Computed values

Task: estimate the transition-state theory on ωB97M(2)//PBE0-D3(BJ) result for the gas-phase reaction AlCl2(NHiPr) → AlCl2(NH2) + propene (remark: not checked against measurements).
Answer: log10 of the first-order rate coefficient at the high-pressure limit, in s⁻¹, at 200 °C -22.2, log10 of the first-order rate coefficient at the high-pressure limit, in s⁻¹, at 300 °C -15.9 and log10 of the first-order rate coefficient at the high-pressure limit, in s⁻¹, at 400 °C -11.5

Task: estimate the transition-state theory on ωB97M(2)//PBE0-D3(BJ) result for the gas-phase reaction S(OiPr)2 → S(OH)(OiPr) + propene (remark: not checked against measurements).
Answer: log10 of the first-order rate coefficient at the high-pressure limit, in s⁻¹, at 200 °C -12.1, log10 of the first-order rate coefficient at the high-pressure limit, in s⁻¹, at 300 °C -7.5 and log10 of the first-order rate coefficient at the high-pressure limit, in s⁻¹, at 400 °C -4.2

Task: estimate the transition-state theory on CCSD(T)//PBE0-D3(BJ) result for the gas-phase reaction Si(NMe2)3(OMe) → SiH(NMe2)3 + HCHO (remark: not checked against measurements).
Answer: log10 of the first-order rate coefficient at the high-pressure limit, in s⁻¹, at 200 °C -22.9, log10 of the first-order rate coefficient at the high-pressure limit, in s⁻¹, at 300 °C -16.6 and log10 of the first-order rate coefficient at the high-pressure limit, in s⁻¹, at 400 °C -12.3

Q: What does transition-state theory on CCSD(T)//PBE0-D3(BJ) give for the gas-phase reaction SiF3(OEt) → SiHF3 + MeCHO (remark: not checked against measurements)?
A: The log10 of the first-order rate coefficient at the high-pressure limit, in s⁻¹, at 200 °C is -22.4, the log10 of the first-order rate coefficient at the high-pressure limit, in s⁻¹, at 300 °C is -16.1 and the log10 of the first-order rate coefficient at the high-pressure limit, in s⁻¹, at 400 °C is -11.7.

Q: What does transition-state theory on ωB97M(2)//PBE0-D3(BJ) give for the gas-phase reaction Sn(nPr)4 → SnH(nPr)3 + propene (remark: not checked against measurements)?
A: The log10 of the first-order rate coefficient at the high-pressure limit, in s⁻¹, at 200 °C is -20.2, the log10 of the first-order rate coefficient at the high-pressure limit, in s⁻¹, at 300 °C is -14.2 and the log10 of the first-order rate coefficient at the high-pressure limit, in s⁻¹, at 400 °C is -10.0.

Task: estimate the transition-state theory on r2SCAN-D4//PBE0-D3(BJ) result for the gas-phase reaction P(NEt2)3 → PH(NEt2)2 + EtN=CHMe (remark: not checked against measurements).
Answer: log10 of the first-order rate coefficient at the high-pressure limit, in s⁻¹, at 200 °C -12.5, log10 of the first-order rate coefficient at the high-pressure limit, in s⁻¹, at 300 °C -7.9 and log10 of the first-order rate coefficient at the high-pressure limit, in s⁻¹, at 400 °C -4.7

Q: What does transition-state theory on CCSD(T)//PBE0-D3(BJ) give for the gas-phase reaction SnH3(NEt2) → SnH4 + EtN=CHMe (remark: not checked against measurements)?
A: The log10 of the first-order rate coefficient at the high-pressure limit, in s⁻¹, at 200 °C is -15.0, the log10 of the first-order rate coefficient at the high-pressure limit, in s⁻¹, at 300 °C is -10.0 and the log10 of the first-order rate coefficient at the high-pressure limit, in s⁻¹, at 400 °C is -6.5.

Q: What does transition-state theory on CCSD(T)//PBE0-D3(BJ) give for the gas-phase reaction GaH2(hmds) → GaH + SiMe3(NHSiMe3) (hmds: bis(trimethylsilyl)amido) (remark: not checked against measurements)?
A: The log10 of the first-order rate coefficient at the high-pressure limit, in s⁻¹, at 200 °C is -13.3, the log10 of the first-order rate coefficient at the high-pressure limit, in s⁻¹, at 300 °C is -8.7 and the log10 of the first-order rate coefficient at the high-pressure limit, in s⁻¹, at 400 °C is -5.4.

Q: What does transition-state theory on PBE0-D3(BJ) give for the gas-phase reaction Mo(OEt)4 → Mo(OH)(OEt)3 + C2H4 (remark: not checked against measurements)?
A: The log10 of the first-order rate coefficient at the high-pressure limit, in s⁻¹, at 200 °C is -14.1, the log10 of the first-order rate coefficient at the high-pressure limit, in s⁻¹, at 300 °C is -9.2 and the log10 of the first-order rate coefficient at the high-pressure limit, in s⁻¹, at 400 °C is -5.8.

Q: What does transition-state theory on PBE0-D3(BJ)//ωB97M-V give for the gas-phase reaction GaH2(tBu) → GaH + isobutane (remark: not checked against measurements)?
A: The log10 of the first-order rate coefficient at the high-pressure limit, in s⁻¹, at 200 °C is -10.9, the log10 of the first-order rate coefficient at the high-pressure limit, in s⁻¹, at 300 °C is -6.7 and the log10 of the first-order rate coefficient at the high-pressure limit, in s⁻¹, at 400 °C is -3.8.

Task: estimate the transition-state theory on CCSD(T)//PBE0-D3(BJ) result for the gas-phase reaction GeEtCl3 → GeHCl3 + C2H4 (remark: not checked against measurements).
Answer: log10 of the first-order rate coefficient at the high-pressure limit, in s⁻¹, at 200 °C -28.3, log10 of the first-order rate coefficient at the high-pressure limit, in s⁻¹, at 300 °C -21.1 and log10 of the first-order rate coefficient at the high-pressure limit, in s⁻¹, at 400 °C -16.0

Q: What does transition-state theory on r2SCAN-D4//PBE0-D3(BJ) give for the gas-phase reaction Zr(NMe2)3(OiPr) → Zr(NMe2)3(OH) + propene (remark: not checked against measurements)?
A: The log10 of the first-order rate coefficient at the high-pressure limit, in s⁻¹, at 200 °C is -14.3, the log10 of the first-order rate coefficient at the high-pressure limit, in s⁻¹, at 300 °C is -9.5 and the log10 of the first-order rate coefficient at the high-pressure limit, in s⁻¹, at 400 °C is -6.0.

Task: estimate the transition-state theory on ωB97M(2)//PBE0-D3(BJ) result for the gas-phase reaction TeH(OMe) → Te + MeOH (remark: not checked against measurements; the products need a change of spin).
Answer: log10 of the first-order rate coefficient at the high-pressure limit, in s⁻¹, at 200 °C -4.9, log10 of the first-order rate coefficient at the high-pressure limit, in s⁻¹, at 300 °C -1.8 and log10 of the first-order rate coefficient at the high-pressure limit, in s⁻¹, at 400 °C 0.4

Q: What does transition-state theory on PBE0-D3(BJ) give for the gas-phase reaction SiH3Et → SiH2 + C2H6 (remark: not checked against measurements)?
A: The log10 of the first-order rate coefficient at the high-pressure limit, in s⁻¹, at 200 °C is -17.2, the log10 of the first-order rate coefficient at the high-pressure limit, in s⁻¹, at 300 °C is -11.8 and the log10 of the first-order rate coefficient at the high-pressure limit, in s⁻¹, at 400 °C is -8.0.

Q: What does transition-state theory on r2SCAN-D4//PBE0-D3(BJ) give for the gas-phase reaction Ta(NEtMe)5 → TaH(NEtMe)4 + MeN=CHMe (remark: not checked against measurements)?
A: The log10 of the first-order rate coefficient at the high-pressure limit, in s⁻¹, at 200 °C is -4.4, the log10 of the first-order rate coefficient at the high-pressure limit, in s⁻¹, at 300 °C is -1.3 and the log10 of the first-order rate coefficient at the high-pressure limit, in s⁻¹, at 400 °C is 0.9.

Q: What does transition-state theory on CCSD(T)//PBE0-D3(BJ) give for the gas-phase reaction BCl2(OMe) → BHCl2 + HCHO (remark: not checked against measurements)?
A: The log10 of the first-order rate coefficient at the high-pressure limit, in s⁻¹, at 200 °C is -18.4, the log10 of the first-order rate coefficient at the high-pressure limit, in s⁻¹, at 300 °C is -12.8 and the log10 of the first-order rate coefficient at the high-pressure limit, in s⁻¹, at 400 °C is -8.9.

Task: estimate the transition-state theory on r2SCAN-D4//PBE0-D3(BJ) result for the gas-phase reaction AsH2(tBu) → AsH + isobutane (remark: not checked against measurements; the products need a change of spin).
Answer: log10 of the first-order rate coefficient at the high-pressure limit, in s⁻¹, at 200 °C -8.4, log10 of the first-order rate coefficient at the high-pressure limit, in s⁻¹, at 300 °C -4.6 and log10 of the first-order rate coefficient at the high-pressure limit, in s⁻¹, at 400 °C -1.9

Task: estimate the transition-state theory on PBE0-D3(BJ) result for the gas-phase reaction BiH2(OiPr) → BiH + iPrOH (remark: not checked against measurements; the products need a change of spin).
Answer: log10 of the first-order rate coefficient at the high-pressure limit, in s⁻¹, at 200 °C -2.7, log10 of the first-order rate coefficient at the high-pressure limit, in s⁻¹, at 300 °C 0.1 and log10 of the first-order rate coefficient at the high-pressure limit, in s⁻¹, at 400 °C 2.1

Q: What does transition-state theory on ωB97M(2)//PBE0-D3(BJ) give for the gas-phase reaction BH2(OMe) → BH + MeOH (remark: not checked against measurements; the saddle lies below the separated products)?
A: The log10 of the first-order rate coefficient at the high-pressure limit, in s⁻¹, at 200 °C is -38.1, the log10 of the first-order rate coefficient at the high-pressure limit, in s⁻¹, at 300 °C is -28.5 and the log10 of the first-order rate coefficient at the high-pressure limit, in s⁻¹, at 400 °C is -22.1.

Q: What does transition-state theory on PBE0-D3(BJ) give for the gas-phase reaction Al(OiPr)3 → Al(OH)(OiPr)2 + propene (remark: not checked against measurements)?
A: The log10 of the first-order rate coefficient at the high-pressure limit, in s⁻¹, at 200 °C is -13.9, the log10 of the first-order rate coefficient at the high-pressure limit, in s⁻¹, at 300 °C is -9.0 and the log10 of the first-order rate coefficient at the high-pressure limit, in s⁻¹, at 400 °C is -5.4.

Q: What does transition-state theory on PBE0-D3(BJ) give for the gas-phase reaction TiCl3(NHiPr) → TiCl3(NH2) + propene (remark: not checked against measurements)?
A: The log10 of the first-order rate coefficient at the high-pressure limit, in s⁻¹, at 200 °C is -15.7, the log10 of the first-order rate coefficient at the high-pressure limit, in s⁻¹, at 300 °C is -10.5 and the log10 of the first-order rate coefficient at the high-pressure limit, in s⁻¹, at 400 °C is -6.7.

Q: What does transition-state theory on ωB97M-V//PBE0-D3(BJ) give for the gas-phase reaction In(OMe)3 → InH(OMe)2 + HCHO (remark: not checked against measurements)?
A: The log10 of the first-order rate coefficient at the high-pressure limit, in s⁻¹, at 200 °C is -2.3, the log10 of the first-order rate coefficient at the high-pressure limit, in s⁻¹, at 300 °C is 0.4 and the log10 of the first-order rate coefficient at the high-pressure limit, in s⁻¹, at 400 °C is 2.4.

Q: What does transition-state theory on r2SCAN-D4//PBE0-D3(BJ) give for the gas-phase reaction BiH2(OH) → BiH + H2O (remark: not checked against measurements; the products need a change of spin)?
A: The log10 of the first-order rate coefficient at the high-pressure limit, in s⁻¹, at 200 °C is -3.0, the log10 of the first-order rate coefficient at the high-pressure limit, in s⁻¹, at 300 °C is -0.1 and the log10 of the first-order rate coefficient at the high-pressure limit, in s⁻¹, at 400 °C is 1.9.

Task: estimate the transition-state theory on ωB97M-V result for the gas-phase reaction Pb(OiPr)4 → Pb(OH)(OiPr)3 + propene (remark: not checked against measurements).
Answer: log10 of the first-order rate coefficient at the high-pressure limit, in s⁻¹, at 200 °C -13.0, log10 of the first-order rate coefficient at the high-pressure limit, in s⁻¹, at 300 °C -8.2 and log10 of the first-order rate coefficient at the high-pressure limit, in s⁻¹, at 400 °C -4.8

Task: estimate the transition-state theory on ωB97M(2)//PBE0-D3(BJ) result for the gas-phase reaction AsEt3 → AsHEt2 + C2H4 (remark: not checked against measurements).
Answer: log10 of the first-order rate coefficient at the high-pressure limit, in s⁻¹, at 200 °C -17.8, log10 of the first-order rate coefficient at the high-pressure limit, in s⁻¹, at 300 °C -12.2 and log10 of the first-order rate coefficient at the high-pressure limit, in s⁻¹, at 400 °C -8.3

Task: estimate the transition-state theory on r2SCAN-D4//PBE0-D3(BJ) result for the gas-phase reaction GeH3(OtBu) → GeH3(OH) + Me2C=CH2 (remark: not checked against measurements).
Answer: log10 of the first-order rate coefficient at the high-pressure limit, in s⁻¹, at 200 °C -10.1, log10 of the first-order rate coefficient at the high-pressure limit, in s⁻¹, at 300 °C -5.9 and log10 of the first-order rate coefficient at the high-pressure limit, in s⁻¹, at 400 °C -2.9

Task: estimate the transition-state theory on ωB97M-V//PBE0-D3(BJ) result for the gas-phase reaction GeCl3(OEt) → GeHCl3 + MeCHO (remark: not checked against measurements).
Answer: log10 of the first-order rate coefficient at the high-pressure limit, in s⁻¹, at 200 °C -16.8, log10 of the first-order rate coefficient at the high-pressure limit, in s⁻¹, at 300 °C -11.5 and log10 of the first-order rate coefficient at the high-pressure limit, in s⁻¹, at 400 °C -7.7

Task: estimate the transition-state theory on PBE0-D3(BJ) result for the gas-phase reaction HfCl3(NHiPr) → HfCl3(NH2) + propene (remark: not checked against measurements).
Answer: log10 of the first-order rate coefficient at the high-pressure limit, in s⁻¹, at 200 °C -17.6, log10 of the first-order rate coefficient at the high-pressure limit, in s⁻¹, at 300 °C -12.0 and log10 of the first-order rate coefficient at the high-pressure limit, in s⁻¹, at 400 °C -8.1

Q: What does transition-state theory on ωB97M-V//PBE0-D3(BJ) give for the gas-phase reaction PH2(OEt) → PH2(OH) + C2H4 (remark: not checked against measurements)?
A: The log10 of the first-order rate coefficient at the high-pressure limit, in s⁻¹, at 200 °C is -15.6, the log10 of the first-order rate coefficient at the high-pressure limit, in s⁻¹, at 300 °C is -10.5 and the log10 of the first-order rate coefficient at the high-pressure limit, in s⁻¹, at 400 °C is -6.8.

Q: What does transition-state theory on ωB97M(2)//PBE0-D3(BJ) give for the gas-phase reaction IrHCl2 → IrCl + HCl (remark: not checked against measurements; the saddle lies below the separated products; spin-orbit coupling is treated only roughly)?
A: The log10 of the first-order rate coefficient at the high-pressure limit, in s⁻¹, at 200 °C is -10.5, the log10 of the first-order rate coefficient at the high-pressure limit, in s⁻¹, at 300 °C is -5.9 and the log10 of the first-order rate coefficient at the high-pressure limit, in s⁻¹, at 400 °C is -2.6.

Q: What does transition-state theory on ωB97M-V//PBE0-D3(BJ) give for the gas-phase reaction Nb(OiPr)5 → Nb(OH)(OiPr)4 + propene (remark: not checked against measurements)?
A: The log10 of the first-order rate coefficient at the high-pressure limit, in s⁻¹, at 200 °C is -11.7, the log10 of the first-order rate coefficient at the high-pressure limit, in s⁻¹, at 300 °C is -7.3 and the log10 of the first-order rate coefficient at the high-pressure limit, in s⁻¹, at 400 °C is -4.2.

Q: What does transition-state theory on r2SCAN-D4//PBE0-D3(BJ) give for the gas-phase reaction NiHCl → Ni + HCl (remark: not checked against measurements; the saddle lies below the separated products; a ground state's spin is unsure; the program warned about an electronic state)?
A: The log10 of the first-order rate coefficient at the high-pressure limit, in s⁻¹, at 200 °C is -7.9, the log10 of the first-order rate coefficient at the high-pressure limit, in s⁻¹, at 300 °C is -3.9 and the log10 of the first-order rate coefficient at the high-pressure limit, in s⁻¹, at 400 °C is -1.2.